{"compound": "amorphous Si40C44H60 (SiC:H, [H] = 42 at.%)", "system": "reaction Si-CH3 + H2O → Si-OH + CH4 of one molecule with one Si-CH3 bond, one site picked for a low TS, d(Si–C) = 1.85 Å, CN(attacked Si) = 4 C, CN(leaving C) = 3 H + 1 Si, angles to the bond at C = 105°, 111°, 116°", "method": "transition-state theory on r2SCAN+rVV10", "remark": "not checked against measurements; the glass is a bond-switching model; no tunnelling or back reaction", "log10 of the prefactor in s⁻¹ (including the zero-point term, 25 °C)": 14.0, "log10 of the rate constant in s⁻¹ (once the molecule is beside the bond, 400 °C)": -3.2, "log10 of the rate per bond in s⁻¹ (in equilibrium with the gas at 1 bar, 400 °C)": -6.6, "log10 of the prefactor in s⁻¹ (including the zero-point term, 400 °C)": 12.8, "log10 of the rate constant in s⁻¹ (once the molecule is beside the bond, 900 °C)": 3.3, "log10 of the rate per bond in s⁻¹ (in equilibrium with the gas at 1 bar, 900 °C)": -1.4}
{"compound": "polar orthorhombic (Pca21) HfO2 with Ce on 37.5% of the cation sites", "system": "stress-free, one quasi-random Hf20Ce12O64 cell", "method": "r2SCAN meta-GGA", "remark": "the polar phase is strongly distorted; linear only in small fields", "mean static permittivity (at fixed strain)": 33.1, "static permittivity along the long axis a (at fixed strain)": 25.2, "static permittivity along b (at fixed strain)": 31.0, "static permittivity along the polar axis c (at fixed strain)": 43.0}
{"compound": "gas-phase electron-impact dissociative ionization e + SeI4 → SeI3⁺ + I + 2e", "method": "r2SCAN-D4//ωB97X-D3(BJ)", "remark": "not checked against measurements", "thermochemical threshold energy at 0 K [eV]": 8.36}
{"compound": "4H-SiC", "space_group": "P63mc", "system": "O atom occupying a C lattice site neighboring an O atom occupying a C lattice site (O_{C}–O_{C}), 4H polytype, charge +1, spin 1/2, on the hexagonal site of C and the hexagonal site of C, about C1 symmetry, nucleus: O with 3 Si at 1.81 to 1.87 Å, part of the defect, 3.91 Å from the atom with the most spin", "method": "DD-PBE0 on HSE06 geometries", "remark": "this charge is never the stable one", "isotropic ¹⁷O hyperfine coupling a [MHz]": -0.52, "axial ¹⁷O hyperfine coupling b (A∥ = a + 2b) [MHz]": -0.65, "quadrupole coupling eQVzz/h of ¹⁷O [MHz]": 6.59, "net spin on the atom (in its Voronoi cell) [electrons]": 0.005}